Relaxed structures from a DFT study of these cases:
- an Al dangling bond (backed by three N) with added O near the interface of Si3N4 on the polar faces of Al0.25Ga0.75N
- an Al dangling bond (backed by three N) near the interface of Si3N4 on the polar faces of Al0.25Ga0.75N

They can include metastable forms and reference structures, such as a clean host or a free molecule. Learned potentials proposed many of the starting structures, and made any amorphous part.

A periodic cell (Al20Ga55H20N146OSi50, charge -1), relaxed in r2SCAN:
292
Lattice="11.4786 0 0 -0.4415 11.4701 0 -0.3003 -0.2072 23.7841" pbc="T T T"
H 7.259 10.32 0.011
N 10.197 1.205 0.472
N 0.039 6.633 0.547
N 9.175 4.416 0.672
N 6.993 1.984 0.782
N 3.835 2.721 0.835
N 0.748 3.524 0.842
N 6.095 5.032 0.767
N 2.126 8.897 0.831
N 10.562 9.681 0.811
N 4.31 11.082 0.778
N 1.637 0.417 0.946
N 3.102 5.805 0.944
N 8.303 7.372 0.911
N 5.243 8.041 0.901
N 7.467 10.424 0.994
Ga 8.746 2.502 1.231
Al 0.403 1.679 1.347
Ga 10.139 7.857 1.325
Al 9.248 10.97 1.298
Ga 6.539 0.281 1.417
Ga 3.364 0.897 1.426
Ga 5.69 3.193 1.39
Ga 10.949 4.874 1.397
Ga 7.838 5.574 1.442
Al 4.765 6.268 1.444
Ga 1.79 7.047 1.369
Al 0.839 10.186 1.401
Ga 2.577 4.097 1.452
Ga 6.987 8.633 1.529
Ga 3.902 9.331 1.483
N 8.789 2.514 3.245
N 9.225 10.932 3.219
N 0.355 1.751 3.264
N 10.961 4.84 3.309
N 10.099 7.835 3.286
N 0.859 10.067 3.313
N 6.529 0.203 3.363
N 3.492 0.951 3.376
N 5.661 3.318 3.351
N 2.573 4.051 3.399
N 7.824 5.542 3.366
N 4.823 6.322 3.367
N 1.733 7.103 3.367
N 6.946 8.607 3.439
N 3.896 9.313 3.409
Ga 1.683 0.439 3.904
Ga 10.093 1.236 3.931
Ga 6.997 2.01 3.925
Al 3.04 5.821 3.922
Ga 10.542 9.642 3.918
Ga 3.901 2.752 3.981
Ga 0.802 3.513 3.96
Ga 9.201 4.281 3.952
Al 6.086 5.051 3.971
Ga -0.036 6.601 3.988
Ga 8.328 7.338 3.973
Al 5.215 8.071 4.006
Al 2.136 8.847 3.985
Ga 7.454 10.428 3.959
Ga 4.345 11.137 4.021
N 2.995 5.827 5.847
N 1.691 0.449 5.876
N 10.089 1.216 5.882
N 6.984 1.948 5.896
N 3.892 2.747 5.922
N 0.771 3.533 5.914
N 9.251 4.29 5.903
N 6.103 5.033 5.856
N -0.035 6.54 5.938
N 8.329 7.348 5.908
N 5.19 8.115 5.885
N 2.164 8.834 5.883
N 10.527 9.636 5.867
N 7.418 10.443 5.91
N 4.372 11.115 5.969
Al 6.548 0.201 6.528
Ga 3.458 0.953 6.539
Ga 0.377 1.726 6.543
Ga 8.756 2.487 6.513
Ga 5.667 3.249 6.534
Ga 2.56 4.036 6.532
Al 10.982 4.784 6.533
Ga 7.869 5.546 6.501
Ga 4.768 6.307 6.521
Al 1.717 7.078 6.487
Ga 10.109 7.856 6.527
Ga 6.972 8.634 6.507
Al 3.892 9.353 6.513
Ga 0.827 10.127 6.525
Ga 9.204 10.904 6.535
N 6.54 0.202 8.43
N 10.995 4.758 8.434
N 7.819 5.536 8.435
N 1.72 7.069 8.372
N 6.937 8.614 8.45
N 3.922 9.314 8.396
N 3.436 0.988 8.488
N 0.405 1.677 8.505
N 8.751 2.487 8.452
N 5.627 3.271 8.489
N 2.592 3.982 8.498
N 4.814 6.298 8.48
N 10.1 7.88 8.463
N 0.84 10.163 8.483
N 9.203 10.898 8.48
Ga 9.194 4.295 9.04
Ga -0.04 6.578 9.038
Ga 8.306 7.345 9.017
Al 5.212 8.076 9.036
Al 1.728 0.431 9.099
Ga 10.077 1.215 9.109
Ga 6.976 1.983 9.101
Al 3.895 2.738 9.1
Al 6.097 5.018 9.059
Ga 3.005 5.792 9.108
Ga 2.152 8.835 9.09
Ga 7.427 10.396 9.105
Ga 4.312 11.118 9.056
Ga 0.83 3.465 9.174
Ga 10.549 9.669 9.168
N 8.325 7.367 10.921
N 5.191 8.072 10.921
N 1.728 0.417 10.97
N 10.051 1.278 11.048
N 3.9 2.746 10.993
N 9.186 4.299 10.96
N 6.111 4.989 10.951
N -0.018 6.605 10.958
N 2.181 8.776 11.039
N 4.273 11.033 10.991
N 7.034 1.971 11.071
N 2.936 5.807 11.056
N 7.435 10.403 11.068
N 0.791 3.382 11.217
N 10.545 9.717 11.152
Ga 6.461 0.157 11.613
Al 8.783 2.565 11.593
Ga 5.657 3.213 11.643
Ga 10.967 4.825 11.553
Ga 7.846 5.61 11.585
Ga 4.759 6.258 11.569
Ga 10.087 7.88 11.594
Ga 6.967 8.587 11.57
Al 3.908 9.262 11.609
Ga 3.468 0.939 11.675
Al 0.35 1.51 11.657
Al 1.661 7.072 11.702
Ga 2.587 4.009 11.806
Ga 0.932 10.103 11.78
Ga 9.162 11.011 11.807
O 0.16 0.512 13.137
H 3.6 1.099 13.255
N 6.034 0.026 13.439
N 8.942 2.947 13.401
N 10.779 5.234 13.456
N 8.047 5.775 13.494
N 4.955 6.12 13.467
N 9.95 7.839 13.487
N 6.931 8.278 13.454
N 1.358 7.271 13.561
N 4.001 8.756 13.565
N 5.539 3.14 13.722
N 2.929 4.24 13.674
N 1.487 9.984 13.726
N 8.953 -0.001 13.834
H -0.038 4.565 13.903
Si 9.134 4.584 13.937
H 4.262 9.691 13.929
H 6.511 3.377 13.955
Si 8.358 7.425 14.009
Si -0.234 6.885 14.115
Si 5.424 7.64 14.05
Si 4.525 4.65 14.216
Si 2.284 8.531 14.348
H 0.418 2.606 14.394
H 9.236 10.97 14.403
Si 0.454 11.149 14.366
Si 5.537 1.342 14.498
Si 6.898 11.196 14.504
Si 8.791 1.729 14.592
N 0.498 3.434 14.976
Si 2.158 3.838 15.141
N 7.205 1.401 15.165
N 1.399 0.952 15.391
N 10.678 10.683 15.517
N 9.174 4.364 15.607
N 3.332 2.64 15.733
N 8.446 7.868 15.714
N 4.617 0.418 15.808
N 10.03 1.871 15.805
N 5.637 7.664 15.759
N 6.561 10.175 15.798
N 4.678 4.782 15.943
N -0.385 6.813 15.862
Si 10.576 3.486 16.034
N 2.732 8.184 16.035
Si -0.182 0.83 16.217
Si 2.905 1.048 16.216
N 1.945 5.242 16.234
H 9.037 5.176 16.194
Si 7.007 8.584 16.298
Si 9.828 7.65 16.736
Si 4.307 7.952 16.747
Si 4.485 3.285 16.842
Si 5.254 10.851 16.805
H 6.402 2.062 16.929
Si 3.437 5.376 17.048
Si 0.505 5.772 16.997
Si -0.132 10.246 17.087
N 1.515 10.414 17.071
N 11.058 4.229 17.47
Si 2.546 9.28 17.546
N 4.305 9.55 17.473
N 5.679 2.354 17.594
H 6.818 6.073 17.689
N 10.447 8.967 17.731
N 2.544 1.4 17.849
N -0.186 0.339 17.868
N 9.41 6.49 17.929
N 4.022 6.699 17.936
N 6.871 0.122 18.041
N 7.108 8.763 18.01
N 3.48 4.007 18.064
H 2.103 0.619 18.308
N 0.631 6.741 18.449
H 8.748 2.156 18.514
Si 7.946 6.025 18.633
Si 7.39 10.356 18.734
Si 2.641 2.766 18.824
Si 10.062 3.898 18.917
Si 5.937 1.277 19.009
N 9.63 2.22 19.018
N 8.354 4.453 19.178
Si 10.581 6.534 19.21
Si 10.355 0.687 19.273
N 2.164 8.815 19.266
Si 10.169 9.321 19.429
N 8.991 10.659 19.359
Si 6.504 8.129 19.568
Si 4.265 6.285 19.662
N 4.982 -0.036 19.822
N 1.261 3.042 19.848
Si 1.622 7.262 19.815
N 10.919 5.001 19.94
N 3.767 2.342 20.033
N 5.424 4.92 20.016
N 7.515 6.876 20.1
N 9.917 7.807 20.139
N 4.902 7.919 20.128
N 6.394 2.497 20.225
N 2.568 5.848 20.156
N 6.64 9.758 20.172
Si 7.105 4.072 20.275
N 2.151 0.322 20.406
N -0.006 9.896 20.445
Si 1.733 10.062 20.449
Si 1.112 4.667 20.482
Si 4.892 3.389 20.614
Si 3.778 0.769 20.665
Si 4.788 9.744 20.659
Si 1.123 1.598 20.922
N 10.985 0.936 21.009
H -0.382 10.696 20.967
Si 8.717 7.406 21.3
N 0.703 7.373 21.434
H 0.166 8.24 21.372
N 3.157 9.885 21.554
Si 7.274 10.104 21.763
N 8.368 0.298 22.006
N 7.353 4.337 22.024
N 0.767 4.84 22.198
N 9.549 6.053 22.214
N 8.224 8.763 22.177
H 7.559 0.842 22.326
N 4.091 0.957 22.346
N 4.52 3.664 22.278
N 5.549 10.159 22.266
Si 9.809 1.266 22.361
N 1.669 2.304 22.409
N 10.109 3.047 22.38
H 5.485 6.158 22.4
Si -0.166 6.254 22.505
Si 8.96 4.423 22.676
Si 5.775 4.765 22.793
Si 4.065 10.838 22.81
Si 3.429 2.427 22.894
Si 0.369 3.357 22.901
H 1.901 8.667 23.593
H 10.202 9.445 23.571
H 7.951 7.318 23.682
H 4.971 7.889 23.664

A periodic cell (Al20Ga55H20N146OSi50, charge +1), relaxed in r2SCAN:
292
Lattice="11.4786 0 0 -0.4415 11.4701 0 -0.3003 -0.2072 23.7841" pbc="T T T"
H 7.255 10.313 0.013
N 10.197 1.202 0.469
N 0.037 6.633 0.546
N 9.174 4.414 0.673
N 6.991 1.982 0.773
N 3.836 2.721 0.839
N 0.746 3.523 0.846
N 6.096 5.031 0.77
N 2.126 8.896 0.831
N 10.562 9.681 0.81
N 4.309 11.081 0.783
N 8.302 7.37 0.913
N 5.242 8.04 0.902
N 1.639 0.42 0.952
N 3.097 5.803 0.955
N 7.466 10.421 0.995
Ga 8.738 2.502 1.245
Ga 10.133 7.86 1.335
Al 9.246 10.964 1.306
Ga 6.544 0.28 1.428
Ga 3.37 0.898 1.442
Al 0.396 1.683 1.358
Ga 5.695 3.191 1.403
Ga 10.945 4.873 1.407
Ga 1.781 7.054 1.381
Al 0.837 10.179 1.406
Ga 2.573 4.087 1.465
Ga 7.839 5.575 1.454
Al 4.772 6.27 1.452
Ga 6.986 8.631 1.539
Ga 3.903 9.328 1.492
N 8.787 2.512 3.247
N 9.223 10.931 3.22
N 0.355 1.748 3.266
N 10.959 4.839 3.313
N 10.099 7.834 3.289
N 0.859 10.07 3.312
N 6.528 0.203 3.367
N 3.488 0.95 3.381
N 5.662 3.316 3.355
N 2.573 4.053 3.402
N 7.823 5.541 3.371
N 4.818 6.319 3.368
N 1.734 7.101 3.367
N 6.944 8.605 3.444
N 3.896 9.312 3.413
Ga 1.681 0.438 3.92
Ga 10.09 1.233 3.937
Ga 6.997 2.008 3.938
Al 3.039 5.82 3.937
Ga 10.54 9.642 3.923
Ga 3.903 2.751 3.989
Ga 0.799 3.512 3.968
Ga 9.198 4.28 3.961
Al 6.085 5.05 3.979
Ga -0.04 6.6 3.995
Ga 8.328 7.337 3.982
Al 5.214 8.07 4.013
Al 2.136 8.848 3.99
Ga 7.452 10.425 3.967
Ga 4.346 11.135 4.027
N 1.688 0.448 5.884
N 10.086 1.215 5.883
N 6.983 1.947 5.902
N 3.891 2.746 5.926
N 0.77 3.533 5.917
N 9.249 4.288 5.909
N 6.101 5.032 5.862
N 2.994 5.826 5.855
N -0.036 6.541 5.942
N 8.329 7.347 5.915
N 5.189 8.112 5.89
N 2.161 8.833 5.887
N 10.525 9.636 5.869
N 7.416 10.441 5.914
N 4.37 11.115 5.972
Al 6.547 0.2 6.532
Ga 3.458 0.952 6.541
Ga 0.372 1.726 6.546
Ga 8.756 2.486 6.52
Ga 5.667 3.248 6.539
Ga 2.559 4.035 6.535
Al 10.979 4.785 6.535
Ga 7.868 5.545 6.505
Ga 4.768 6.306 6.526
Al 1.715 7.077 6.491
Ga 10.107 7.858 6.532
Ga 6.971 8.633 6.51
Al 3.892 9.352 6.514
Ga 0.822 10.124 6.528
Ga 9.202 10.903 6.537
N 6.537 0.201 8.434
N 10.992 4.762 8.438
N 7.819 5.535 8.442
N 1.718 7.065 8.378
N 3.921 9.313 8.4
N 3.434 0.988 8.49
N 0.401 1.679 8.507
N 8.751 2.485 8.46
N 5.627 3.269 8.497
N 2.593 3.981 8.502
N 4.813 6.296 8.488
N 10.099 7.884 8.471
N 6.937 8.611 8.454
N 0.834 10.159 8.487
N 9.198 10.899 8.48
Ga 9.193 4.292 9.039
Ga -0.044 6.581 9.037
Ga 8.306 7.345 9.016
Al 5.213 8.075 9.031
Al 1.723 0.431 9.085
Ga 10.075 1.209 9.119
Ga 6.977 1.979 9.101
Al 3.895 2.734 9.097
Al 6.098 5.016 9.058
Ga 3.005 5.79 9.102
Ga 2.151 8.833 9.075
Ga 7.425 10.396 9.105
Ga 4.311 11.119 9.053
Ga 0.827 3.468 9.159
Ga 10.538 9.678 9.175
N 8.328 7.367 10.927
N 5.191 8.067 10.923
N 1.715 0.413 10.956
N 3.9 2.741 10.999
N 9.187 4.297 10.964
N 6.113 4.987 10.959
N -0.02 6.61 10.965
N 2.182 8.771 11.035
N 4.265 11.035 10.992
N 10.057 1.272 11.056
N 7.035 1.967 11.079
N 2.94 5.805 11.064
N 7.421 10.4 11.062
N 0.797 3.395 11.213
N 10.531 9.733 11.171
Ga 10.964 4.828 11.542
Ga 6.459 0.155 11.611
Al 0.353 1.533 11.626
Al 8.791 2.556 11.595
Ga 5.663 3.207 11.626
Ga 7.853 5.607 11.576
Ga 4.765 6.256 11.555
Ga 10.087 7.892 11.585
Ga 6.969 8.592 11.555
Al 3.909 9.264 11.586
Ga 3.453 0.93 11.668
Al 1.662 7.069 11.686
Ga 0.925 10.097 11.714
Ga 2.592 4.004 11.777
Ga 9.116 11.028 11.881
O 0.252 0.665 13.193
H 3.498 1.083 13.247
N 6.001 0.016 13.446
N 8.969 2.951 13.402
N 10.791 5.234 13.465
N 8.056 5.779 13.498
N 4.956 6.119 13.47
N 9.961 7.838 13.492
N 6.935 8.281 13.451
N 1.371 7.269 13.567
N 4.006 8.758 13.565
N 8.918 0.041 13.728
N 5.548 3.132 13.748
N 2.947 4.239 13.685
N 1.488 9.981 13.71
H -0.023 4.567 13.888
Si 9.137 4.577 13.939
H 4.278 9.7 13.907
H 6.526 3.37 13.957
Si 8.362 7.427 14
Si 5.433 7.646 14.041
Si -0.23 6.88 14.115
Si 4.559 4.646 14.225
H 0.403 2.62 14.331
Si 2.298 8.536 14.32
Si 0.513 11.191 14.306
Si 6.95 11.182 14.438
Si 5.611 1.341 14.497
Si 8.83 1.647 14.506
N 0.512 3.385 14.992
Si 2.143 3.871 15.149
N 7.237 1.385 15.163
H 9.814 10.335 15.196
N 1.429 0.845 15.496
N 10.722 10.68 15.509
N 9.177 4.37 15.613
N 8.464 7.896 15.708
N 4.634 0.453 15.818
N 10.032 1.853 15.794
N 3.296 2.678 15.755
N 5.657 7.658 15.753
N 6.574 10.182 15.772
N -0.38 6.82 15.867
Si 10.561 3.475 16.029
N 4.687 4.795 15.953
N 2.75 8.203 16.033
Si 2.964 1.078 16.24
H 9.063 5.189 16.195
N 1.941 5.264 16.233
Si -0.178 0.871 16.254
Si 7.016 8.599 16.287
Si 9.822 7.632 16.739
Si 4.339 7.944 16.742
Si 4.5 3.312 16.848
Si 5.293 10.867 16.787
H 6.418 2.078 16.929
Si 0.491 5.773 17.002
Si 3.434 5.386 17.051
N 1.505 10.377 17.129
Si -0.128 10.246 17.17
N 4.317 9.557 17.445
N 11.067 4.222 17.465
N 5.675 2.348 17.585
Si 2.569 9.249 17.565
H 6.82 6.07 17.684
N 10.409 8.978 17.731
N -0.19 0.332 17.878
N 2.577 1.394 17.862
N 9.412 6.484 17.936
N 4.016 6.71 17.934
N 6.87 0.125 18.041
N 7.107 8.772 18.004
N 3.471 4.012 18.059
H 2.163 0.601 18.328
H 8.766 2.149 18.482
N 0.625 6.756 18.451
Si 7.943 6.017 18.635
Si 7.385 10.359 18.738
Si 2.65 2.766 18.837
Si 10.065 3.896 18.915
Si 5.93 1.274 19.014
N 9.637 2.217 19.005
N 8.362 4.451 19.181
Si 10.579 6.533 19.221
Si 10.346 0.692 19.307
N 2.178 8.811 19.276
Si 10.147 9.321 19.447
N 8.986 10.665 19.362
Si 6.507 8.135 19.563
Si 4.27 6.282 19.666
N 4.976 -0.043 19.815
Si 1.619 7.255 19.828
N 1.27 3.038 19.853
N 10.933 4.999 19.933
N 3.785 2.338 20.026
N 5.425 4.917 20.002
N 7.515 6.88 20.097
N 9.908 7.804 20.146
N 4.899 7.923 20.112
N 6.398 2.497 20.215
N 2.57 5.846 20.153
N 6.639 9.76 20.173
Si 7.115 4.067 20.282
N 2.152 0.322 20.401
N -0.006 9.895 20.43
Si 1.121 4.661 20.495
Si 1.737 10.064 20.462
Si 4.897 3.393 20.621
Si 3.781 0.767 20.671
Si 4.791 9.747 20.669
Si 1.124 1.595 20.932
N 10.986 0.93 21.013
H -0.381 10.693 20.96
Si 8.71 7.399 21.317
N 0.693 7.367 21.424
H 0.162 8.237 21.373
N 3.155 9.886 21.556
Si 7.273 10.109 21.771
N 8.365 0.301 22.004
N 7.353 4.334 22.022
N 0.769 4.838 22.201
N 9.55 6.045 22.207
N 8.224 8.766 22.172
H 7.56 0.839 22.348
N 4.093 0.956 22.345
N 4.52 3.665 22.278
N 5.545 10.161 22.264
Si 9.803 1.264 22.385
N 1.669 2.301 22.413
N 10.111 3.045 22.375
H 5.486 6.152 22.394
Si -0.169 6.25 22.52
Si 8.959 4.415 22.685
Si 5.777 4.763 22.805
Si 4.066 10.839 22.825
Si 3.434 2.425 22.905
Si 0.367 3.354 22.91
H 1.904 8.664 23.595
H 10.2 9.444 23.571
H 7.945 7.311 23.685
H 4.972 7.888 23.665

A periodic cell (Al20Ga55H20N146OSi50, charge +1), relaxed in r2SCAN:
292
Lattice="11.4786 0 0 -0.4415 11.4701 0 -0.3003 -0.2072 23.7841" pbc="T T T"
H 7.262 10.335 0.019
N 10.193 1.204 0.478
N 0.04 6.634 0.537
N 9.172 4.41 0.68
N 6.986 1.985 0.787
N 3.828 2.717 0.835
N 0.746 3.524 0.839
N 6.085 5.031 0.762
N 2.12 8.905 0.839
N 10.558 9.687 0.819
N 4.3 11.084 0.778
N 8.299 7.376 0.912
N 5.238 8.047 0.905
N 1.631 0.423 0.954
N 3.096 5.808 0.952
N 7.463 10.429 1.004
Ga 8.738 2.501 1.236
Ga 10.135 7.862 1.32
Al 9.244 10.974 1.308
Ga 6.53 0.283 1.421
Ga 3.356 0.898 1.436
Al 0.398 1.684 1.355
Ga 5.683 3.195 1.391
Ga 10.949 4.877 1.394
Ga 7.831 5.577 1.435
Al 4.761 6.274 1.442
Ga 1.786 7.055 1.367
Al 0.835 10.193 1.411
Ga 2.573 4.099 1.452
Ga 6.981 8.637 1.532
Ga 3.897 9.335 1.492
N 9.222 10.945 3.232
N 0.351 1.762 3.278
N 8.784 2.521 3.252
N 10.961 4.853 3.31
N 10.097 7.85 3.285
N 0.856 10.085 3.327
N 6.519 0.212 3.371
N 3.483 0.96 3.389
N 5.654 3.329 3.354
N 2.569 4.061 3.406
N 7.819 5.555 3.361
N 4.82 6.337 3.367
N 1.731 7.122 3.369
N 6.942 8.621 3.444
N 3.891 9.328 3.42
Ga 1.677 0.453 3.915
Ga 10.089 1.249 3.937
Ga 6.989 2.021 3.919
Ga 9.195 4.296 3.937
Al 3.038 5.838 3.91
Ga 10.541 9.655 3.92
Ga 3.897 2.76 3.982
Ga 0.798 3.527 3.96
Al 6.081 5.064 3.964
Ga -0.037 6.62 3.979
Ga 8.326 7.351 3.963
Al 5.212 8.086 4.005
Al 2.132 8.864 3.991
Ga 7.448 10.44 3.958
Ga 4.337 11.149 4.03
N 2.994 5.854 5.843
N 1.683 0.472 5.911
N 10.089 1.238 5.903
N 6.976 1.966 5.896
N 3.888 2.755 5.932
N 0.767 3.554 5.93
N 9.243 4.313 5.891
N 6.099 5.051 5.853
N -0.036 6.572 5.935
N 8.33 7.371 5.905
N 5.186 8.14 5.889
N 2.158 8.864 5.899
N 10.533 9.662 5.879
N 7.415 10.464 5.915
N 4.361 11.139 5.991
Al 6.543 0.222 6.523
Ga 0.372 1.752 6.548
Ga 8.744 2.517 6.491
Ga 5.663 3.27 6.524
Ga 2.571 4.065 6.506
Al 10.969 4.821 6.503
Ga 7.865 5.571 6.484
Ga 4.77 6.33 6.507
Al 1.717 7.104 6.482
Ga 10.106 7.883 6.52
Ga 6.971 8.652 6.494
Al 3.889 9.373 6.52
Ga 0.826 10.148 6.542
Ga 9.202 10.918 6.528
Ga 3.45 0.972 6.559
N 6.534 0.225 8.432
N 8.732 2.525 8.438
N 10.974 4.82 8.402
N 7.818 5.568 8.423
N 1.725 7.107 8.376
N 6.942 8.635 8.442
N 3.919 9.336 8.414
N 5.617 3.294 8.488
N 2.614 4.02 8.475
N 4.825 6.326 8.47
N 10.101 7.929 8.467
N 0.844 10.204 8.539
N 9.207 10.917 8.486
N 3.407 1.005 8.552
N 0.392 1.726 8.586
Ga 9.184 4.331 9.015
Al 6.102 5.044 9.042
Ga -0.042 6.629 9.014
Ga 8.31 7.371 9.006
Al 5.223 8.097 9.026
Al 1.697 0.468 9.107
Ga 10.023 1.241 9.062
Ga 6.96 2.01 9.083
Al 3.893 2.769 9.105
Ga 0.839 3.586 9.078
Ga 3.026 5.83 9.082
Ga 2.159 8.859 9.119
Ga 7.422 10.41 9.079
Ga 4.316 11.132 9.063
Ga 10.554 9.7 9.192
N 9.186 4.327 10.94
N 6.131 5.01 10.937
N -0.012 6.669 10.938
N 8.349 7.391 10.916
N 5.221 8.09 10.914
N 10.004 1.314 11.025
N 3.903 2.768 11.008
N 2.975 5.835 11.03
N 7.455 10.414 11.043
N 4.296 11.04 11.003
N 7.022 1.991 11.057
N 0.813 3.567 11.097
N 2.201 8.783 11.084
N 1.802 0.38 11.196
N 10.577 9.771 11.214
Al 0.23 1.857 11.372
Ga 10.939 4.921 11.515
Ga 6.497 0.165 11.59
Al 8.743 2.607 11.57
Ga 5.672 3.251 11.638
Ga 7.855 5.638 11.582
Ga 4.79 6.28 11.557
Ga 10.095 7.911 11.601
Ga 6.99 8.601 11.565
Al 3.944 9.261 11.618
Ga 3.599 0.977 11.747
Al 1.684 7.055 11.676
Ga 2.62 4.067 11.789
Ga 9.147 11.023 11.779
Ga 0.94 10.007 11.945
O 1.005 0.803 12.499
H 3.792 1.136 13.321
N 6.114 0.004 13.416
N 8.988 2.935 13.372
N 10.803 5.203 13.443
N 6.991 8.281 13.448
N 8.086 5.768 13.494
N 5.019 6.112 13.451
N 1.405 7.139 13.545
N 10.002 7.818 13.492
N 4.068 8.688 13.562
N 5.589 3.147 13.724
N 2.967 4.279 13.651
N 9.045 -0.007 13.799
H -0.005 4.524 13.843
N 1.585 9.801 13.833
Si 9.163 4.565 13.929
H 6.558 3.4 13.95
Si 8.405 7.416 14.01
Si 5.501 7.619 14.048
H 4.264 9.619 13.967
Si -0.204 6.84 14.119
Si 4.568 4.66 14.213
Si 2.399 8.319 14.332
Si 5.609 1.336 14.445
H 0.527 2.555 14.378
H 9.337 10.965 14.364
Si 6.971 11.178 14.484
Si 8.847 1.722 14.566
N 0.565 3.378 14.969
N 7.272 1.385 15.135
Si 2.188 3.9 15.114
Si 0.894 10.599 15.108
N 1.509 0.807 15.369
N 10.671 10.63 15.539
N 9.215 4.306 15.592
N 3.373 2.731 15.697
N 8.472 7.855 15.714
N 4.662 0.457 15.762
N 10.116 1.827 15.753
N 5.698 7.652 15.757
N 6.599 10.175 15.787
N 4.71 4.831 15.942
N -0.378 6.787 15.866
Si 10.631 3.448 16.018
N 2.814 8.031 16.014
Si 3.019 1.172 16.137
Si -0.105 0.785 16.159
H 9.044 5.09 16.209
N 1.951 5.249 16.235
Si 7.044 8.586 16.301
N 1.298 10.024 16.747
Si 4.539 3.338 16.837
Si 9.81 7.576 16.753
Si 4.381 7.92 16.756
Si 5.274 10.86 16.78
H 6.433 2.07 16.934
Si 0.505 5.747 17.005
Si 3.443 5.391 17.053
Si -0.354 10.18 17.16
N 4.251 9.57 17.382
N 11.086 4.198 17.459
Si 2.516 9.16 17.457
N 5.696 2.362 17.581
H 6.816 6.037 17.688
N 2.592 1.347 17.783
N 10.308 8.903 17.8
N -0.142 0.299 17.87
N 9.404 6.42 17.939
N 6.854 0.117 18.033
N 3.487 3.997 18.046
N 4.06 6.693 17.954
N 7.087 8.763 18.011
H 2.054 0.603 18.2
N 0.611 6.738 18.44
H 8.734 2.13 18.53
Si 7.931 5.982 18.648
Si 7.371 10.355 18.741
Si 2.67 2.726 18.791
Si 10.065 3.876 18.904
Si 5.912 1.272 19.014
N 9.649 2.195 18.969
N 8.358 4.417 19.194
Si 10.571 6.502 19.226
N 2.108 8.844 19.189
Si 10.361 0.674 19.285
N 8.978 10.662 19.363
Si 10.111 9.287 19.503
Si 6.503 8.118 19.576
Si 4.277 6.27 19.68
N 4.977 -0.071 19.812
N 1.299 3.019 19.823
Si 1.609 7.261 19.795
N 10.934 4.967 19.927
N 3.817 2.295 19.971
N 5.426 4.896 20.017
N 2.567 5.852 20.129
N 7.5 6.853 20.1
N 4.894 7.917 20.127
N 6.403 2.47 20.233
N 9.902 7.76 20.171
N 6.639 9.748 20.177
Si 7.112 4.039 20.295
N 2.14 0.314 20.363
Si 1.718 10.058 20.438
Si 1.128 4.646 20.47
N -0.028 9.881 20.456
Si 4.895 3.364 20.612
Si 3.773 0.736 20.651
Si 4.781 9.73 20.662
Si 1.125 1.59 20.911
N 10.986 0.929 21.001
H -0.388 10.693 20.974
Si 8.696 7.365 21.324
N 0.708 7.363 21.413
H 0.168 8.228 21.372
N 3.137 9.873 21.533
Si 7.261 10.087 21.776
N 8.367 0.278 22.015
N 7.346 4.32 22.034
N 0.775 4.825 22.184
N 9.549 6.023 22.215
N 8.208 8.739 22.177
H 7.559 0.826 22.335
N 4.069 0.941 22.331
N 4.504 3.645 22.266
N 5.53 10.143 22.267
Si 9.804 1.254 22.374
N 1.664 2.291 22.398
N 10.105 3.033 22.378
H 5.467 6.143 22.388
Si -0.161 6.239 22.498
Si 8.956 4.402 22.687
Si 5.761 4.752 22.791
Si 4.048 10.827 22.811
Si 3.419 2.412 22.897
Si 0.367 3.347 22.897
H 1.895 8.681 23.601
H 10.209 9.459 23.578
H 7.942 7.332 23.685
H 4.965 7.902 23.668
